Crystal, Space group, Theory, Remark, Energy of mixing from CuBiSF2 and CuSbSF2 in the Cmcm structure [meV/atom]
Cu2BiSbS2F4, "Amm2, no. 38", HSE06, doubtful: the cell and its end members may not have kept one structure, 7.349